formula	system	theory	remark	forward-switching intrinsic E<sub>c</sub>, from the steepest gradient of the energy–polarization path [MV/cm]	homogeneous-switching coercive field from the path's steepest slope, backward [MV/cm]
Pca2₁ ZrO<sub>2</sub> with La on 3.12% and V on 3.12% of the cation sites	cell relaxed to zero stress, single Zr<sub>30</sub>LaVO<sub>64</sub> SQS, all units switched together via the tetragonal structure	PBEsol	the same calculation in r2SCAN+rVV10 missed its lab check; real films switch at far lower fields	7.5	7.7
polar orthorhombic (Pca21) ZrO2 with Tm on 6.25% of the cation sites and compensating vacancies on 1.56% of the O sites	stress-free, one quasi-random Zr30Tm2O63 cell, uniform polarization reversal with the polar and spacer layers swapping roles	r2SCAN+rVV10	this method missed its lab check; real films switch at far lower fields	7.1	6.3
polar orthorhombic (Pca21) Hf<sub>0.5</sub>Zr<sub>0.5</sub>O<sub>2</sub> with Sr on 3.12% of the cation sites and compensating vacancies on 1.56% of the O sites	ε = +2% (biaxial), (001) film, Zr<sub>16</sub>Hf<sub>15</sub>SrO<sub>63</sub> SQS supercell, uniform P reversal, oxygen moving across the cation planes via a Pbcm structure	r2SCAN	the same calculation in r2SCAN+rVV10 missed its lab check; real films switch at far lower fields	17.0	17.0
polar orthorhombic (Pca21) HfO<sub>2</sub> with Gd on 12.5% of the cation sites and compensating vacancies on 3.12% of the O sites	ε = 0% (biaxial), (001) film, Hf<sub>28</sub>Gd<sub>4</sub>O<sub>62</sub> SQS supercell, uniform P reversal, oxygen moving across the cation planes via a Pbcm structure	r2SCAN	the same calculation in r2SCAN+rVV10 missed its lab check; real films switch at far lower fields	21.3	31.8
wurtzite AlN co-doped with Zn on 4.17% of cation sites and O on 4.17% of anion sites	fully relaxed, one Al<sub>46</sub>Zn<sub>2</sub>N<sub>46</sub>O<sub>2</sub> SQS, uniform switching through the layered hexagonal (P6_3/mmc) structure	r2SCAN	the same calculation in r2SCAN+rVV10 missed its lab check; real films switch at far lower fields	32.0	32.3
wurtzite ZnO with Li on 4.17% of the cation sites and Sc on 4.17% of the cation sites	stress-free, one quasi-random Zn44Li2Sc2O48 cell, uniform polarization reversal through the layered hexagonal structure	r2SCAN	the same calculation in r2SCAN+rVV10 missed its lab check; real films switch at far lower fields	14.8	14.2
O-deficient orthorhombic Pca2_1 ZrO<sub>2</sub> with uncompensated vacancies on 3.12% of the O sites	(111) film, +2% biaxial strain, Zr<sub>32</sub>O<sub>62</sub> supercell, uniform polarization reversal via the tetragonal phase	LDA	the same calculation in r2SCAN+rVV10 missed its lab check; real films switch at far lower fields	9.5	9.0
polar orthorhombic (Pca21) ZrO2 with Sc on 12.5% of the cation sites and compensating vacancies on 3.12% of the O sites	(001) film at 0% biaxial strain, one quasi-random Zr28Sc4O62 cell, uniform polarization reversal with oxygen crossing the cation planes, through Pbcm	r2SCAN	the same calculation in r2SCAN+rVV10 missed its lab check; real films switch at far lower fields	18.7	17.6
polar orthorhombic (Pca21) ZrO2 with Ba on 6.25% of the cation sites and Nb on 12.5% of the cation sites	stress-free, one quasi-random Zr26Nb4Ba2O64 cell, uniform polarization reversal with oxygen crossing the cation planes, through Pbcm	r2SCAN+rVV10	this method missed its lab check; real films switch at far lower fields	11.1	13.5
wurtzite Zn<sub>0.67</sub>Mg<sub>0.33</sub>O:Si with 2.08% cation-site substitution and 2.08% of cation sites vacant for charge compensation	fully relaxed, one Zn<sub>30</sub>Mg<sub>16</sub>SiO<sub>48</sub> SQS, uniform switching through the layered hexagonal (P6_3/mmc) structure	LDA	the same calculation in r2SCAN+rVV10 missed its lab check; real films switch at far lower fields	11.7	10.4
Hf<sub>0.5</sub>Zr<sub>0.5</sub>O<sub>2</sub> in the polar orthorhombic (Pca2₁) phase with anion-site N (3.12%) and compensating vacancies on 1.56% of the O sites	(001) film with ε<sub>xx</sub> = ε<sub>yy</sub> = -2% in the film plane, one Hf<sub>16</sub>Zr<sub>16</sub>O<sub>61</sub>N<sub>2</sub> SQS supercell, all polar units switched together via the tetragonal phase	r2SCAN	the same calculation in r2SCAN+rVV10 missed its lab check; real films switch at far lower fields	13.2	10.0
wurtzite AlN co-doped with Mg (8.33% of cation sites) and Ti (8.33% of cation sites)	(0001)-oriented film at +2% epitaxial strain, biaxial, one Al<sub>40</sub>Mg<sub>4</sub>Ti<sub>4</sub>N<sub>48</sub> special quasirandom structure, uniform switching through the hexagonal layered (h-BN-type) phase	r2SCAN+rVV10	this method missed its lab check; real films switch at far lower fields	20.5	19.5
Pca2_1 Hf<sub>0.5</sub>Zr<sub>0.5</sub>O<sub>2</sub>:(Al,Sc) with 3.12% Al and 3.12% Sc on the cation sublattice and 1.56% charge-compensating V_O on the O sublattice	stress-free, single Hf<sub>15</sub>Zr<sub>15</sub>AlScO<sub>63</sub> special quasirandom structure, collective polarization reversal through the Pbcm intermediate with oxygen crossing the cation planes	PBEsol	the same calculation in r2SCAN+rVV10 missed its lab check; real films switch at far lower fields	14.4	14.1
Pca2₁ ZrO<sub>2</sub> with Mg on 3.12% and Ta on 6.25% of the cation sites	cell relaxed to zero stress, single Zr<sub>29</sub>Ta<sub>2</sub>MgO<sub>64</sub> SQS, all units switched together via the tetragonal structure	LDA	the same calculation in r2SCAN+rVV10 missed its lab check; real films switch at far lower fields	10.4	10.9
Pca2₁ ZrO<sub>2</sub> with Al on 6.25% and W on 3.12% of the cation sites	stress-free, single Zr<sub>29</sub>Al<sub>2</sub>WO<sub>64</sub> special quasirandom structure, collective polarization reversal through the Pbcm intermediate with oxygen crossing the cation planes	r2SCAN	the same calculation in r2SCAN+rVV10 missed its lab check; real films switch at far lower fields	12.8	12.7
polar orthorhombic (Pca21) ZrO2 with Mg on 6.25% of the cation sites and compensating vacancies on 3.12% of the O sites	(001) film at +2% biaxial strain, one quasi-random Zr30Mg2O62 cell, uniform polarization reversal through the tetragonal structure	r2SCAN+rVV10	this method missed its lab check; the tetragonal structure is distorted; real films switch at far lower fields	5.1	5.1
wurtzite Al<sub>0.67</sub>Sc<sub>0.33</sub>N co-doped with Ca (8.33% of cation sites) and Hf (8.33% of cation sites)	fully relaxed, one Al<sub>24</sub>Sc<sub>16</sub>Hf<sub>4</sub>Ca<sub>4</sub>N<sub>48</sub> SQS, uniform switching through the layered hexagonal (P6_3/mmc) structure	r2SCAN+rVV10	this method missed its lab check; real films switch at far lower fields	8.1	6.7
polar orthorhombic HfO<sub>2</sub> doped with 3.12% Sr (cation-site basis) with both compensating (1.56%) and uncompensated (1.56%) vacancies on the O sites	cell relaxed to zero stress, single Hf<sub>31</sub>SrO<sub>62</sub> SQS, all units switched together via the tetragonal structure	r2SCAN	the same calculation in r2SCAN+rVV10 missed its lab check; the tetragonal structure is distorted; real films switch at far lower fields	16.3	11.9
polar orthorhombic (Pca21) Hf<sub>0.5</sub>Zr<sub>0.5</sub>O<sub>2</sub> with Al on 6.25% of the cation sites and compensating vacancies on 1.56% of the O sites	ε = +1% (biaxial), (001) film, Hf<sub>15</sub>Zr<sub>15</sub>Al<sub>2</sub>O<sub>63</sub> SQS supercell, uniform P reversal, oxygen moving across the cation planes via a Pbcm structure	r2SCAN+rVV10	this method missed its lab check; real films switch at far lower fields	18.2	15.2
polar orthorhombic (Pca21) Hf<sub>0.5</sub>Zr<sub>0.5</sub>O<sub>2</sub> with Zn on 3.12% of the cation sites and compensating vacancies on 1.56% of the O sites	ε = +2% (biaxial), (111) film, Zr<sub>16</sub>Hf<sub>15</sub>ZnO<sub>63</sub> SQS supercell, uniform P reversal, spacer and polar layers trading places	PBEsol	the same calculation in r2SCAN+rVV10 missed its lab check; another path to the same state is lower; real films switch at far lower fields	12.8	11.5
Pca2₁ HfO<sub>2</sub> with Al on 6.25% and Ta on 6.25% of the cation sites	ε = -2% (biaxial), (001) film, Hf<sub>28</sub>Al<sub>2</sub>Ta<sub>2</sub>O<sub>64</sub> SQS supercell, uniform P reversal, spacer and polar layers trading places	r2SCAN+rVV10	this method missed its lab check; real films switch at far lower fields	18.3	17.0
wurtzite ZnO:Al with 12.5% cation-site substitution and 6.25% of cation sites vacant for charge compensation	fully relaxed, one Zn<sub>39</sub>Al<sub>6</sub>O<sub>48</sub> SQS, uniform switching through the layered hexagonal (P6_3/mmc) structure	LDA	the same calculation in r2SCAN+rVV10 missed its lab check; real films switch at far lower fields	15.1	13.7
tin-doped ZrO<sub>2</sub> in the polar Pca2_1 phase, Sn on 6.25% of cation sites	ε = 0% (biaxial), (001) film, Zr<sub>30</sub>Sn<sub>2</sub>O<sub>64</sub> SQS supercell, uniform P reversal, spacer and polar layers trading places	LDA	the same calculation in r2SCAN+rVV10 missed its lab check; real films switch at far lower fields	9.9	9.9
polar orthorhombic (Pca21) HfO<sub>2</sub> with Y on 6.25% of the cation sites and compensating vacancies on 1.56% of the O sites	ε = +1% (biaxial), (111) film, Hf<sub>30</sub>Y<sub>2</sub>O<sub>63</sub> SQS supercell, uniform P reversal, spacer and polar layers trading places	PBEsol	the same calculation in r2SCAN+rVV10 missed its lab check; another path to the same state is lower; real films switch at far lower fields	16.2	13.5